| Compound | System | Theory | Remark | net Bader charge of the hafnium atom under attack [e] | Bader charge of the leaving oxygen [e] | AIM charge on the oxygen atom from the reactant molecule [e] | Partial charge (Bader) on the transferred H [e] |
|---|---|---|---|---|---|---|---|
| amorphous HfSiO4 | reaction Hf-O + H2O → Hf-OH + H-O of one molecule with one Hf-O bond, at one 2.07 Å bond picked as typical, with the attacked Hf bonded to 6 O, and the leaving O to 3 Hf at angles of 98° and 138° to the bond, in the product | r2SCAN+rVV10 | a learned potential made the glass; other bonds change too; the attacked bond doesn't fully break | 2.65 | -1.30 | -1.29 | 0.66 |